Within r2SCAN+SOC, Ti4AuZn(1 1 0) (P4/mmm) (t_film = 4.2 Å) (remark: doubtful: it includes the strain energy of another functional's geometry) is found to have a surface formation energy of 1.96 J/m².
Within DFT (PBEsol), NaSrBi(10-10) (P-62m) (t_film = 21.6 Å) is found to have a surface formation energy of 0.63 J/m².
TiV5Mn4(1 0 1) (P4/mmm) (t_film = 11.2 Å) was studied in DFT (r2SCAN), where its surface formation energy equals 3.38 J/m².
Mg2STe(11-20) (R3m) (t_film = 6.4 Å) was studied in PET-MAD-S 1.6+D3(BJ) (machine-learned potential), where its surface formation energy equals 0.56 J/m².
The (010) surface of LaAlO3 (C2/c) (9.8 Å film) was studied in hybrid DFT (HSE06) (remark: doubtful: it includes the strain energy of another functional's geometry), where its surface formation energy equals 1.08 J/m².
LiCrGe2O6(0 0 1) (C2/c) (t_film = 10.2 Å) was studied in rigid-ion Morse (force field), where its surface formation energy equals 1.84 J/m².
Cd2HgO3(10-10) (R-3m) (t_film = 4.9 Å) was studied in DFT (PBEsol), where its surface formation energy equals 1.07 J/m².
The (110) surface of IrGe (Pnma) (9.0 Å film) was studied in DFT (r2SCAN), where its surface formation energy equals 1.89 J/m².
Ru3CuAl6(0 1 0) (Amm2) (t_film = 8.7 Å) was studied in r2SCAN+D3(BJ)-ATM, where its surface formation energy equals 1.93 J/m².
Within DFT (PBEsol), the (010) surface of BiTaO4 (Cm) (5.9 Å film) is found to have a surface formation energy of 0.53 J/m².
Within DFT (PBEsol), the (100) surface of UFe4Sn2 (P42/mnm) (10.6 Å film) (remark: doubtful) is found to have a surface formation energy of 1.17 J/m².
Ti3Se4(1 1 0) (C2/m) (t_film = 16.6 Å) was studied in DFT (PBEsol), where its surface formation energy equals 0.89 J/m².
The (11-20) surface of RbZnP (P63/mmc) (10.1 Å film) was studied in DFT (PBEsol), where its surface formation energy equals 0.48 J/m².
Within hybrid DFT (HSE06), BaIr2BAs(1 0 0) (I4mm) (t_film = 6.0 Å) (remark: doubtful: it includes the strain energy of another functional's geometry) is found to have a surface formation energy of 1.37 J/m².
WIr3(1 1 1) (Pm-3m) (t_film = 8.9 Å) was studied in MACE-MPA-0 (machine-learned potential), where its surface formation energy equals 2.33 J/m².
CrPt5(0 1 0) (Cmmm) (t_film = 5.8 Å) was studied in DFT (PBEsol), where its surface formation energy equals 1.99 J/m².